We ran LDA on orthorhombic Sn$_{2}$CSi$_{5}$ in Cmm2, orthorhombic (at p = 1 GPa) and found that its calculated band gap E$_{g}$ is 0.00 eV.
We ran HSE06@PBE on tetragonal PF$_{4}$I in P4/nmm, tetragonal and found that its calculated band gap E$_{g}$ is 3.28 eV.
When trigonal AlBSb$_{2}$ in P3m1, trigonal is calculated with revPBE, the calculated band gap E$_{g}$ is 0.00 eV.
When ThTe2 in Pnma is calculated with WC (remark: doubtful: the gap is so narrow that the bands may be crossed or inverted), the calculated band gap E$_{g}$ is 0.11 eV.
We ran PBE0@PBE on B2O3 in R-3c (+3% biaxial strain in the (0001) plane, other dimensions held) and found that its calculated band gap E$_{g}$ is 7.04 eV. In experiments on unstrained B2O3 (amorphous), the optical gap is 7.2 eV.
When trigonal TiPt$_{2}$SeTe$_{5}$ in P3m1, trigonal is calculated with HSE06, the calculated band gap E$_{g}$ is 0.00 eV.
When monoclinic ordered Ge$_{0.5}$Si$_{0.5}$O$_{2}$ in P2, monoclinic (at the lattice parameters of SnSiO$_{4}$) is calculated with PBE, the calculated band gap E$_{g}$ is 3.50 eV.
We ran HSE06@PBE on cubic hafnium oxide in Fm-3m, cubic and found that its calculated band gap E$_{g}$ is 5.69 eV. In the lab, HfO2 (monoclinic, P21/c) shows a band gap of 5.7 eV.
When rhombohedral Hf$_{4}$WSi$_{5}$ in R-3m, rhombohedral (at p = 6 GPa) is calculated with PBEsol, the calculated band gap E$_{g}$ is 0.00 eV.
We ran SCAN on rhombohedral PbZnTe$_{2}$ in R-3m, rhombohedral and found that its calculated band gap E$_{g}$ is 0.00 eV.
When cubic magnesium plumbide in Fm-3m, cubic (at p = 4.5 GPa) is calculated with HSE06+D3(BJ), the calculated band gap E$_{g}$ is 0.28 eV.
When orthorhombic ordered MgS$_{0.5}$Se$_{0.5}$ in Ima2, orthorhombic is calculated with HSE06, the calculated band gap E$_{g}$ is 3.79 eV.
When tetragonal ZrRu$_{2}$N$_{3}$ in I4/mmm, tetragonal (at the lattice parameters of ZrNb$_{2}$N$_{3}$) is calculated with PBE, the calculated band gap E$_{g}$ is 0.00 eV.
When trigonal CoCu$_{7}$In$_{4}$ in P-3m1, trigonal is calculated with PBEsol, the calculated band gap E$_{g}$ is 0.00 eV.
When monoclinic Li$_{5}$AgCl$_{6}$ in C2/m, monoclinic is calculated with HSE06@PBE, the calculated band gap E$_{g}$ is 5.37 eV.
When wurtzite aluminum arsenide ((0001) biaxial strain, ε$_{∥}$ = +3%, ε$_{⊥}$ = 0) is calculated with PBE0@PBE, the calculated band gap E$_{g}$ is 2.59 eV. Experiment gives unstrained AlAs (F-43m) a band gap of 2.16 eV (298 K).